DFT results

* SiOCH, modeled as methylated amorphous SiO₂ with 2.8 Si-CH₃ and 1.4 OH per nm², reaction [C2H3O2]* + Ru(dmpd)2 → dmpd* + [C2H3O2]Ru(dmpd) (Ru(dmpd)2 = bis(2,4-dimethylpentadienyl)ruthenium) at a full inhibitor layer of acetic acid (bound by AcOH + OH* → C2H3O2* + H2O; 0.7 per nm²), 1.45 nm² of surface per supercell: HSE06-D3(BJ)//r²SCAN+rVV10 (remark: not checked against measurements; one patch of a glass that a learned potential made; the by-product is still bonded; the slab may have a lower form) reaction energy (from the separated reactants to an intermediate that still holds the by-product) 1.18 eV
* low-density a-InGaZnO₄ model with ρ = 4.75 g·cm⁻³, Ga atom (bonded to 4 O; 3.44 Å from the defect) at interstitial H (charge +1; as a hydroxyl; nearest metals Zn at 2.5 Å, In at 2.6 Å, Ga at 2.6 Å, Zn at 2.6 Å and Zn at 2.8 Å): DFT (r2SCAN) (remark: such values missed their lab check; a learned potential made the glass; includes a lasting rearrangement of the glass) quadrupole coupling C_Q of ⁷¹Ga 20.1 MHz, field-gradient asymmetry η 0.76